Simulation summary

r2SCAN molecular dynamics gives one impact of a neutral 25 eV C atom on bare monoclinic HfO2(-111) (incident along the normal, on a line that passes 0.80 Å from O 1.2 Å below the top and 1.59 Å from Hf 1.2 Å below the top, slab at 0 K) (remark: the total energy wasn't well conserved; one trajectory, not a mean) a maximum recoil energy E_r,max of O slab atoms of 7.51 eV and a maximum recoil energy E_r,max of Hf slab atoms of 1.03 eV.